Calculated properties

[HSE06 on r2SCAN geometries] non-crystalline In-Ga oxide of metal composition In:Ga = 1:5, O atom (bonded to 3 Ga; 3.64 Å from the defect) at an O vacancy (charge 0; the missing O was bonded to 4 Ga; nearest metals Ga at 1.5 Å, Ga at 2.0 Å, Ga at 2.3 Å, Ga at 2.4 Å and Ga at 3.3 Å) (remark: such values missed their lab check; a learned potential made the glass): ¹⁷O C_Q = 4.39 MHz
[HSE06 on r2SCAN geometries] disilicon dinitride oxide (Si2N2O), lattice N atom given an initial recoil energy, sinoite phase, lattice parameters c < b < a, knock-on atom bound to 3 Si, supercell of 200 atoms at 0 K, launched with 15.7 eV roughly 3° off the stretching direction of one of its bonds, 60° from head-on toward a bonded neighbour, 14° from the c axis, N atom 2.5 Å ahead and 1.1 Å off the launch line, single run (remark: not checked against measurements): trajectory maximum of E_pot − E_pot(perfect crystal) = 12.78 eV
[DFT-r2SCAN] interstitial hydrogen near the interface of nitridated SiO2 on 4H-polytype SiC(11-20), depth of 2.3 Å in amorphous SiO2 from interface 1, 1 N neighbor(s) in charge state +1, 1 Si neighbor(s) in charge state -1 (remark: one site in one model; its depth differs with its charge; the same calculation in HSE06 missed its lab check): effective correlation energy U for defect charge q = 0 = -2.30 eV
[r2SCAN on r2SCAN+rVV10 geometries] hydroxylated monoclinic HfO2 (-111) facet with 2.3 terminal OH and 2.3 μ-OH groups per nm², surface Hf atom (bonded to 6 O and H; 1.7 Å below the adsorbate-free surface's top heavy atom; one of 2 alike) beside intact adsorbed SiH2(NMe2)2, 0.76 nm⁻² coverage (remark: a bond of the surface opens): ground-state QTAIM charge of Hf = 2.60 e, final-state Bader charge of Hf, including the core-hole charge = 2.73 e, initial-state Hf 4f7/2 CLS range over like atoms (max − min) = 0.24 eV
[a mean-field microkinetic model on rev-vdW-DF2 (worse than guessing on published processes)] thermal ALD of TiSi on Si-terminated TiSi(210) (axes b < c < a) from TiI4, then SiCl4, then H2, doses: 10 Pa for 2 s then 100 Pa for 10 s then 100 Pa for 10 s, with 5 s purges (remark: this model missed its lab check; some by-products' volatility is assumed; no growth of TiSi; that may be false, as this functional puts deposition too far uphill): net Si atom uptake per ALD cycle at 100 °C = 0.00 atoms/nm², net Ti atom uptake per ALD cycle at 100 °C = 0.00 atoms/nm², net Si atom uptake per ALD cycle at 400 °C = 0.10 atoms/nm², net Ti atom uptake per ALD cycle at 400 °C = 0.10 atoms/nm²
[DFT-PBEsol] bare Rh(111), band of the C-H stretch of CH2 bonded to C and two Rh (the lower in wavenumber of 2 such; one mode per cell) at the reacting site before the step Et* + H* → C2H6 (earlier: C2H6 dissociates at a bond to H), 1.0 nm² cell (remark: such values missed their lab check in r2SCAN+rVV10): vibrational frequency in the harmonic approximation = 2157 cm⁻¹
[r2SCAN+rVV10] a free-standing (110) film of 12 cation layers cut from anatase (I41/amd) TiO2, with 3 H2O taken up on each face per 25 Å² cell (remark: not checked against measurements; some molecules are loosely bound and turn easily; sensitive to the arrangement of H; the k-mesh can miss a band edge): ionization energy of the surface with the higher vacuum level = 6.18 eV, ionization energy (IE) on the side with the lower vacuum energy = 6.12 eV, EEA on the high-vacuum-level side of the film = 3.44 eV, χ (surface with lower E_vac) = 3.38 eV, computed band gap (counting any surface states) = 2.74 eV
[LAK on r2SCAN geometries] a-Ga2O3, O atom (bonded to 3 Ga; 3.96 Å from the defect) at interstitial H (charge -1; as a hydroxyl; nearest metals Ga at 2.4 Å, Ga at 2.4 Å, Ga at 2.5 Å, Ga at 3.0 Å and Ga at 3.2 Å) (remark: such values missed their lab check; a learned potential made the glass; metals trap two of the electrons): ¹⁷O C_Q = 5.03 MHz
[r2SCAN+rVV10] Mg_3 adsorbed on pristine β-Si3N4(0001), most stable flat-lying geometry (remark: the surface is metastable, as it has a lower form): min. d(Mg–Mg), intracluster = 3.50 Å, distance to the nearest surface N atom = 2.08 Å, net Bader charge of the cluster = 4.99 e, net spin magnetization of the cluster by Hirshfeld partitioning = 0.0 μ_B, adhesion energy relative to the free cluster frozen in its supported geometry (positive = bound) = 10.00 eV
[r2SCAN with half a core hole] amorphous Ga-Zn oxide (Ga:Zn = 1:2), O atom (neighbours Ga at 1.84 Å (which has 4 O), Zn at 2.03 Å (5 O), Zn at 2.04 Å (5 O), Zn at 2.04 Å (4 O)), defect-free, quenched sample 1, 1 eV broadening, energy scale calibrated to ZnO's measured peak (remark: such values missed their lab check; a learned potential made the glass): onset energy of the oxygen K-edge NEXAFS spectrum at the 0.25 Mb level = 532.46 eV, E_centroid (O K-edge XAS, 528–548 eV) = 539.14 eV, 1st peak energy in O K-XANES (of 2 peaks) = 538.3 eV, O K-edge XAS peak position (peak 2 of 2) = 541.2 eV
[r2SCAN on HSE06 geometries] α-quartz SiO2 (space group P3221), N on O's site next to S on O's site, charge 0, spin 1/2, about C1 symmetry, nucleus: N with 2 Si at 1.68 to 1.69 Å, part of the defect and with the most spin: ¹⁴N nuclear quadrupole coupling constant = 4.73 MHz, Voronoi spin population of the atom = 0.728 electrons
[RPBE//rev-vdW-DF2] HCOOH* → HCOO* + H* step on the (0001) facet of Ru precovered with 1.3 DMPD per nm², 1.59 nm² cell, dmpd: 2,4-dimethylpentadienyl (remark: not checked against measurements): reaction energy at infinite separation of the adsorbed species = -0.89 eV
[DD-PBE0 on HSE06 geometries] monoclinic zirconia, nearest-neighbor La_Zr–Cl_O pair, charge -1, spin 1/2, on the O site with 3 Zr at a mean 2.09 Å, about C1 symmetry, nucleus: Zr with 7 O at 2.06 to 2.30 Å, 3.09 Å from the atom with the most spin (remark: hardly checked against measurements for such a metal; the orbital term is left out, and may be large; the isotropic part lacks core polarization): b(⁹¹Zr) (axial hf coupling, A∥ = a + 2b) = -7.11 MHz
[harmonic transition-state theory on RPBE//rev-vdW-DF2] the reaction Ni(tmeda)Cl2* → Ni(tmeda)Cl* + Cl* on Ni/Si-terminated NiSi(111) precovered with 2.6 H per nm², 1.54 nm² cell, tmeda: tetramethylethylenediamine (remark: an adsorbed state may be short-lived; may be too fast, as any rise to the separated fragments isn't counted; may be bound too weakly, as this method favours another spin): log10 of the rate constant of the forward reaction in s⁻¹ at 200 °C = 10.8, log10 of the rate constant of the forward reaction in s⁻¹ at 300 °C = 11.1, log10 of the rate constant of the forward reaction in s⁻¹ at 400 °C = 11.3
[DD-RSH-CAM] ordered Mg0.5Zn0.5Se (space group P-4m2, #115), point defect K_Mg, chemically ordered alloy (remark: this charge state isn't settled): minimum K–Se interatomic distance in charge state +3 = 2.90 Å, off-center displacement of K (charge state +3) = 1.41 Å, minimum K–Se interatomic distance in charge state 0 = 2.94 Å, off-center displacement of K (charge state 0) = 0.47 Å, minimum K–Se interatomic distance in charge state -1 = 2.90 Å, off-center displacement of K (charge state -1) = 0.18 Å
[LAK on r2SCAN geometries] amorphous InGaZnO4 of low density (4.75 g/cm³), In atom (neighbours O at 2.03, 2.12, 2.13 and 2.29 Å; H at 1.88 Å; nearest metal In at 3.10 Å; 1.88 Å from the defect) at an O vacancy holding one H (charge 0; as H on metal; the missing O was bonded to 3 In; nearest metals In at 2.3 Å, In at 2.3 Å, In at 3.0 Å, Zn at 3.2 Å and Ga at 3.2 Å) (remark: a learned potential made the glass; this form is never the stable one in HSE06): s-channel spin population in the atom's projector augmented-wave sphere = -0.003 electrons, p-projected spin density integrated over the atomic PAW sphere = -0.002 electrons, d spin density integrated over the atom's PAW sphere = 0.002 electrons
[DFT-r2SCAN] non-crystalline In-Ga oxide of metal composition In:Ga = 2:1, Ga atom (with a share of the trapped electrons; neighbours O at 1.83, 1.86 and 1.91 Å; nearest metal In at 2.64 Å; 3.37 Å from the defect) at interstitial H (charge -1; as a hydroxyl; nearest metals In at 2.6 Å, In at 2.8 Å, In at 2.8 Å, In at 2.8 Å and Ga at 2.8 Å) (remark: not checked against measurements; a learned potential made the glass; metals trap two of the electrons, and in HSE06 such forms are almost never as stable as charge +1; includes a lasting rearrangement of the glass; without the cell's charged background, about 0.2 eV higher per unit of positive charge; with the core hole its sign may differ): initial-state ΔBE(Ga 1s) vs. the Ga mean in the defect-free film = 0.33 eV, Ga 1s binding energy shift without final-state effects, relative to the same atom in the absence of the defect = 0.73 eV
[HSE06 on r2SCAN geometries] amorphous oxide with a metal composition of In:Ga:Zn = 2:3:1, O atom (bonded to 1 In and 2 Ga; 2.59 Å from the defect) at an O vacancy holding two H (charge 0; as two H on metals; the missing O was bonded to 1 In and 2 Ga; nearest metals Ga at 1.8 Å, In at 2.2 Å, Ga at 2.4 Å, Ga at 3.4 Å and Ga at 3.8 Å) (remark: such values missed their lab check; a learned potential made the glass): ¹⁷O C_Q = 4.77 MHz
[HISS] 4H-silicon carbide (space group P6_3mc, #186), nearest-neighbor V_Si–Ti_Si pair, hk configuration on Si sites, total magnetic moment 2 μ_B for q = -2 and 1 μ_B for q = -3 (remark: such values missed their lab check): photoluminescence linewidth at 0 K for recombination of a valence-band hole with the defect in charge state -3 = 0.42 eV
[RPBE//r2SCAN+rVV10] initially bare Nb(110), after adsorbing 9.8 N per nm², reaction N(g) → N(surface), 0.92 nm² cell (remark: r2SCAN+rVV10 missed its lab check; a rebuilt layer, which a real surface needn't reach): integral reaction energy at this coverage, averaged from zero coverage = -7.16 eV
[LAK on r2SCAN geometries] amorphous Ga-Zn oxide (Ga:Zn = 2:1), O atom (bonded to 3 Ga; to 2 Ga and 1 Zn without the defect; 2.11 Å from the defect) at an O vacancy (charge +2; the missing O was bonded to 3 Ga; nearest metals Ga at 1.9 Å, Ga at 1.9 Å, Ga at 2.1 Å, Ga at 3.2 Å and Zn at 3.5 Å) (remark: such values missed their lab check; a learned potential made the glass; includes a lasting rearrangement of the glass): ¹⁷O C_Q = 4.31 MHz
[TASK on r2SCAN geometries] Ta_Ti-doped cubic SrTiO3 (Pm-3m) at 6.25% Ti-site occupancy (1.0×10^21 cm^-3), periodic neutral impurities, r2SCAN lattice of the undoped host, spin-orbit coupling neglected (remark: the same calculation in HSE06 missed its lab check; forms that distort the whole host were lower): computed band-gap change ΔEg for jellium electron doping of the pure host to the same carrier concentration = 0.101 eV, electron optical effective mass (undoped host, same electron concentration, jellium background) = 0.763 m0, unscreened plasma energy ħω_p of the undoped host at the same electron density in jellium = 1.38 eV
[transition-state theory with Eckart tunneling on ωB97M-V//ωB97X-D3(BJ)] the gas-phase protolysis TaHCl4 + H2 → TaH2Cl3 + HCl (remark: this method missed its lab check on rates): base-10 logarithm of the limiting high-pressure rate constant k∞ in cm³ molecule⁻¹ s⁻¹ at 100 °C = -30.7, base-10 logarithm of the limiting high-pressure rate constant k∞ in cm³ molecule⁻¹ s⁻¹ at 200 °C = -26.6, base-10 logarithm of the limiting high-pressure rate constant k∞ in cm³ molecule⁻¹ s⁻¹ at 300 °C = -24.0, base-10 logarithm of the limiting high-pressure rate constant k∞ in cm³ molecule⁻¹ s⁻¹ at 400 °C = -22.1
[DFT-r2SCAN] wurtzite GaN with 8.33% In on the cation sublattice, (0001) film under +2% biaxial strain, one quasirandom Ga44In4N48 supercell, lowest of the unconstrained polarization-reversal paths found, 48 f.u. reversed (remark: not checked against measurements): switching barrier Eb = 101.3 meV per formula unit
[ωB97X-D3(BJ)] transition state of the gas-phase protolysis Pt(MeCp)(CH3)3 + HBr → Pt(MeCp)(CH3)2Br + CH4, singlet PES, step 1/2: abs(ν_imag) = 858 cm⁻¹, length of the extra platinum-hydrogen bond connecting the two reaction partners = 1.90 Å, bond order (Mayer) of the additional Pt···H bonding interaction between the reactants = 0.17, net Hirshfeld charge on the first reactant moiety = 0.43 e
[LC-ωPBE-D3(BJ)/SMD//B3LYP-D4] aqueous cleavage of the Si-O bond of Si-OH at a corner of the cage Si4O6, whose other corners bear H (a cluster model of SiO2) by HF2⁻, 1 M etchant, 3 more waters treated explicitly, associative channel (remark: this method missed its lab check; the change with temperature is unreliable): log10 of the pseudo-first-order Eyring rate constant per bond in s⁻¹ at 80 °C and 1 mol/L etchant = 5.8
[HSE06-D3(BJ)//r2SCAN+rVV10] H-covered 4H-SiC(11-20), neutral O atom on C's site, 1.07 nm² cell (remark: its electronic state is in doubt; its k-points omit Γ, so the gap may be too wide): computed gap of the thin slab with its surface states (with O in the top atomic layer, without that site's H) = 0.47 eV, highest occupied level of the slab (with O in the top atomic layer, without that site's H, relative to vacuum) = -2.23 eV, lowest unoccupied level of the slab (with O in the top atomic layer, without that site's H, relative to vacuum) = -1.76 eV
[r2SCAN with semicore states] non-crystalline Ga-Zn oxide of metal composition Ga:Zn = 5:1, O atom (bonded to 3 Ga at 1.87 to 1.95 Å) (the higher in coupling of 2 such), no defects, quench #3 (remark: such values missed their lab check; a learned potential made the glass): ¹⁷O C_Q = 4.83 MHz
[optB86b-vdW on r2SCAN geometries] diniobium nitride (Nb2N) (space group P-31m, #162), In in solid solution, chemical potentials bounded by the elemental phases or spontaneous vacancy formation, competing compounds not considered (remark: the same calculation in r2SCAN missed its lab check): equilibrium activation energy for diffusion by the Nb vacancy mechanism, relative to its most stable site (Nb-rich limit) = 6.00 eV, N-rich equilibrium activation enthalpy of diffusion via V_Nb, with its most stable site as the zero of energy = 4.43 eV
[r2SCAN on HSE06 geometries] wurtzite aluminum nitride (space group P6_3mc, #186), point defect Hf_Al, charge 0, spin 1/2, about Cs symmetry, nucleus: Al with 4 N at 1.87 to 1.90 Å, 5.33 Å from the atom with the most spin, mean of 2 alike: e²qQ/h of ²⁷Al = 2.19 MHz, Voronoi spin population of the atom = 0.008 electrons
[collision-limit rate theory on ωB97M-V//ωB97X-D3(BJ)] gas-phase proton-transfer reaction Sc(NH2)2Br + NH3 → Sc(NH2)3 + HBr (remark: this method missed its lab check on rates; no saddle was found, and the real rate may be far lower; the pair may be trapped as a complex): upper limit to log10 of the reaction efficiency k/k_coll at 100 °C (high-pressure limit) = -18.0, upper limit to log10 of the reaction efficiency k/k_coll at 200 °C (high-pressure limit) = -14.2, upper limit to log10 of the reaction efficiency k/k_coll at 300 °C (high-pressure limit) = -11.8, upper limit to log10 of the reaction efficiency k/k_coll at 400 °C (high-pressure limit) = -10.0
[HSE06 (partly with r2SCAN force constants) + T-matrix and Boltzmann transport] tetragonal germanium dioxide, point defect Mg_i, charge state +2, free-carrier scattering neglected, directionally averaged (remark: the same calculation in r2SCAN missed its lab check on dopants that give free carriers; the defect's scattering is probably a little low): phonon thermal conductivity at 300 K and a defect density of 1 × 10¹⁷ cm⁻³ = 52.4 W m⁻¹ K⁻¹, 300 K lattice thermal conductivity at a defect density of 1E18 cm-3 = 52.0 W m⁻¹ K⁻¹, lattice thermal conductivity at 300 K for a defect concentration of 1 × 10¹⁹ cm⁻³ = 48.4 W m⁻¹ K⁻¹, lattice thermal conductivity at 300 K for a defect concentration of 1 × 10²⁰ cm⁻³ = 33.7 W m⁻¹ K⁻¹, 300 K lattice thermal conductivity at a defect density of 1E21 cm-3 = 14.9 W m⁻¹ K⁻¹